Within G₀W₀@HSE06 with spin-orbit coupling, Hg3BeTe4 (space group P-43m) is found to have an E_inv (G0W0, negative for inverted bands) of 0.85 eV and a class margin from G₀W₀ quasiparticle energies of 0.85 eV. Rb2Sb2Te5 (space group #2) was studied in G₀W₀@HSE06 with spin-orbit coupling, where its E_inv (G0W0, negative for inverted bands) equals 1.07 eV and its class margin from G₀W₀ quasiparticle energies equals 1.07 eV. Ge5Te6 (space group #166) was studied in G₀W₀@HSE06 with spin-orbit coupling, where its E_inv (G0W0, negative for inverted bands) equals -0.38 eV and its class margin from G₀W₀ quasiparticle energies equals 0.38 eV. Within G₀W₀@HSE06 with spin-orbit coupling, GeAs4Te7 (space group #164) is found to have an E_inv (G0W0, negative for inverted bands) of 0.41 eV and a class margin from G₀W₀ quasiparticle energies of 0.41 eV. Within G₀W₀@HSE06 with spin-orbit coupling, PdSe (space group #84) is found to have an E_inv (G0W0, negative for inverted bands) of 0.86 eV and a class margin from G₀W₀ quasiparticle energies of 0.86 eV. Sc2GeTe (space group #166) was studied in G₀W₀@HSE06 with spin-orbit coupling, where its E_inv (G0W0, negative for inverted bands) equals 0.53 eV and its class margin from G₀W₀ quasiparticle energies equals 0.53 eV. Within G₀W₀@HSE06 with spin-orbit coupling, Bi3O2S3 (space group #139) is found to have an E_inv (G0W0, negative for inverted bands) of 0.68 eV and a class margin from G₀W₀ quasiparticle energies of 0.68 eV. Within G₀W₀@HSE06 with spin-orbit coupling, InZnAsSe (space group #160) is found to have an E_inv (G0W0, negative for inverted bands) of 1.26 eV. SnGa2Te (space group #122) was studied in G₀W₀@HSE06 with spin-orbit coupling, where its E_inv (G0W0, negative for inverted bands) equals 0.64 eV and its class margin from G₀W₀ quasiparticle energies equals 0.64 eV. Within G₀W₀@HSE06 with spin-orbit coupling, monoclinic As2Te3 is found to have an E_inv (G0W0, negative for inverted bands) of 0.69 eV and a class margin from G₀W₀ quasiparticle energies of 0.69 eV. Within G₀W₀@HSE06 with spin-orbit coupling, PdK2As2 (space group #63) is found to have an E_inv (G0W0, negative for inverted bands) of 1.61 eV and a class margin from G₀W₀ quasiparticle energies of 1.61 eV. In2Mg2Te5 (space group #164) was studied in G₀W₀@HSE06 with spin-orbit coupling, where its E_inv (G0W0, negative for inverted bands) equals 1.25 eV and its class margin from G₀W₀ quasiparticle energies equals 1.25 eV.